Crystal	Space group	Case	Theory	Remark	Ionization potential (semilocal DFT) [eV]	Electron affinity χ from a semilocal functional [eV]
InCrNbO7	R-3	(0001) surface	r2SCAN+rVV10	-	9.47	7.02
β-trigermanium tetranitride	P6₃/m	(112̄0) slab	r²SCAN	-	6.40	3.69
hexagonal Pr₄Th₆H₆Se₁₅	P6₃/m	(101̄0) slab	r²SCAN	4f levels left out	6.27	4.97
monoclinic Zn₃TeO₄F₄	P2/c	(010) slab	r2SCAN+rVV10	about 0.3 eV more on a face of like energy	7.84	5.73
monoclinic BaSiBO₄F	Cc	(010) slab	r²SCAN	a learned potential puts a cut that couldn't be used 0.10 J/m² lower	7.40	0.82
monoclinic InGa₅O₈F₂	C2/m	(001) slab, atoms: as cut	r2SCAN+rVV10	-	9.37	6.74
monoclinic Ga₉Sb₂IO₂₀F₄	C2/m	(010) slab	r2SCAN+rVV10	-	8.30	6.90
orthorhombic Li₃Ba₃LaSm₂O₉	C222₁	(010) slab	r2SCAN+rVV10	the crystal distorts in a learned potential; 4f levels left out	2.68	-0.74
tetragonal AlGeAsO₆	P4₂nm	(100) slab	r2SCAN+rVV10	-	8.63	5.89
orthorhombic PtBr₂F₂	Pmna	(010) slab	r2SCAN+rVV10	-	7.57	6.75
Cd2OF2	P-3m1	(0001) surface	r2SCAN+rVV10	-	7.64	6.24
tetragonal Ba₂CuScO₃Te	P4/nmm	(001) slab	r2SCAN+rVV10	-	2.05	0.62
LiBiO3	R-3	(0001) surface, atoms: as cut	r2SCAN+rVV10	-	6.09	4.37
monoclinic ordered Sn₀.₂₅Ge₀.₇₅Se	Pm	(100) slab, against: TiO2	r2SCAN+rVV10	from the mean of two unlike faces	4.87	3.90
LiMoO3	P-1	(111) surface, against: TiO2	r2SCAN+rVV10	-	4.69	3.47
orthorhombic ordered Cd₀.₂₅Zn₀.₇₅O	Pmn2₁	(100) slab	r2SCAN+rVV10	from the mean of two faces 0.7 eV apart	6.08	5.34
rhombohedral ZnNiF₆	R3̄	(011̄2) slab	r2SCAN+rVV10	-	10.20	8.29
tetragonal LiInTe₂ (lithium indium ditelluride)	I4̄2d	(110) slab, atoms: as cut, against: water	r2SCAN+rVV10	-	5.23	3.15
monoclinic W₂Tc₂O₁₃	C2	(001) slab	r2SCAN+U+rVV10	-	8.50	5.78
monoclinic WO₂(SO₄)	P2₁/c	(100) slab	r2SCAN+rVV10	-	9.62	6.88
orthorhombic ordered Ga₁.₅Al₀.₅O₃	Pna2₁	(010) slab	r2SCAN+rVV10	about 0.5 eV less on a face of like energy	8.19	4.56
Cs2MgBeAs2	Ibam	(010) surface	r2SCAN+rVV10	-	1.31	0.11
monoclinic ScSbO₄	P2/c	(102) slab	r2SCAN+rVV10	-	8.01	5.08
tetragonal Zn₂SiO₄ (zinc orthosilicate)	I4̄2d	(110) slab	r2SCAN+rVV10	about 1.3 eV less on a face of like energy	8.12	4.74